We ran CCSD(T)//ωB97X-D3(BJ) on the gas-phase proton-transfer reaction Ti(CH3O)2Cl2 + CH3OH → Ti(CH3O)3Cl + HCl (remark: the same calculation in ωB97M-V missed its lab check on activation energies; the saddle lies below the separated products; its basis overbinds saddles with such heavy atoms, so the barrier is probably too low) and found that its enthalpy of activation at 298 K (singlet pathway, from separated reactants) is 7.1 kJ mol⁻¹. We ran CCSD(T)//ωB97X-D3(BJ) on the gas-phase proton-transfer reaction VOCl3 + HCOOH → VO(HCOO)Cl2 + HCl (remark: the same calculation in ωB97M-V missed its lab check on activation energies; its basis overbinds saddles with such heavy atoms, so the barrier is probably too low) and found that its enthalpy of activation at 298 K (singlet pathway, from separated reactants) is 28.6 kJ mol⁻¹. When the metathesis reaction WBr5 + SiH2I2 → WBr4I + SiH2BrI in the gas phase is calculated with PW6B95-D3(BJ)//ωB97X-D3(BJ) (remark: not checked against measurements; strong spin-orbit coupling is left out), the activation enthalpy at 298 K relative to the separated reactants on the doublet surface is 38.5 kJ mol⁻¹. We ran r2SCAN-D4//ωB97X-D3(BJ) on the gas-phase oxidative addition WCp2 + Cl2 → WCp2Cl2 (remark: the same calculation in ωB97M-V missed its lab check on activation energies; spin-contaminated; strong spin-orbit coupling is left out) and found that its enthalpy of activation at 298 K (singlet pathway, from separated reactants) is 6.4 kJ mol⁻¹. We ran r2SCAN-D4//ωB97X-D3(BJ) on the gas-phase proton-transfer reaction AlH2(C2H5) + H2 → AlH3 + C2H6 (remark: the same calculation in ωB97M-V missed its lab check on activation energies) and found that its enthalpy of activation at 298 K (singlet pathway, from separated reactants) is 79.5 kJ mol⁻¹. When the gas-phase proton-transfer reaction MoOCl4 + CH3CH2OH → MoO(CH3CH2O)Cl3 + HCl is calculated with PBE0-D3(BJ)//ωB97X-D3(BJ) (remark: the same calculation in ωB97M-V missed its lab check on activation energies), the enthalpy of activation at 298 K (singlet pathway, from separated reactants) is -5.4 kJ mol⁻¹. We ran PW6B95-D3(BJ)//ωB97X-D3(BJ) on the gas-phase protolysis SiCl(CH3)2(NH2) + NH3 → SiCl(CH3)(NH2)2 + CH4 (remark: the same calculation in ωB97M-V missed its lab check on activation energies) and found that its enthalpy of activation at 298 K (singlet pathway, from separated reactants) is 169.0 kJ mol⁻¹. When the metathesis reaction MoO(CH3)2Cl2 + Al(CH3)3 → MoO(CH3)3Cl + Al(CH3)2Cl in the gas phase is calculated with PBE0-D3(BJ)//ωB97X-D3(BJ) (ωB97X-V for some structures) (remark: not checked against measurements), the enthalpy of activation at 298 K (singlet pathway, from separated reactants) is -31.0 kJ mol⁻¹. When the gas-phase proton-transfer reaction SiHCl(CH3)2 + HCl → SiHCl2CH3 + CH4 is calculated with ωB97M-V//ωB97X-D3(BJ) (remark: this method missed its lab check on activation energies), the enthalpy of activation at 298 K (singlet pathway, from separated reactants) is 152.0 kJ mol⁻¹. We ran r2SCAN-D4//ωB97X-D3(BJ) on the oxidative addition reaction PtCl2(CO) + HBr → PtHBrCl2(CO) in the gas phase (remark: the same calculation in ωB97M-V missed its lab check on activation energies) and found that its enthalpy of activation at 298 K (singlet pathway, from separated reactants) is -23.2 kJ mol⁻¹. We ran r2SCAN-D4//ωB97X-D3(BJ) on the gas-phase abstraction reaction of O atoms with Ga(CH3)3 to give Ga(CH2)(CH3)2 and OH (remark: the same calculation in ωB97M-V missed its lab check on activation energies; the saddle lies below the separated products) and found that its enthalpy of activation at 298 K (triplet pathway, from separated reactants) is -103.4 kJ mol⁻¹. When the metathesis reaction TiBr4 + GeH4 → TiHBr3 + GeH3Br in the gas phase is calculated with PW6B95-D3(BJ)//ωB97X-D3(BJ) (remark: not checked against measurements), the enthalpy of activation at 298 K (singlet pathway, from separated reactants) is 128.3 kJ mol⁻¹.